First-principles data

| Formula | Case | Method | Remark | Outward E$_{kin}$ of ZnCl$_{2}$ after escape (estimate for 2.843 eV recoil) [eV] |
|---|---|---|---|---|
| a-InGaZnO$_{4}$ with OH (reconstructed) + 6.9 HCl nm⁻² | recoil ejection of ZnCl2 from the surface, COM kick to ZnCl$_{2}$ along the outward normal, 2 Zn-Cl bonds to slab, group's Zn at depth 2.13 Å from topmost atom, A$_{cell}$ = 1.16 nm², T = 0 K | r2SCAN molecular dynamics | not checked against measurements; may be off, as the trajectory didn't conserve energy well; a learned potential made the glass | 0.15 |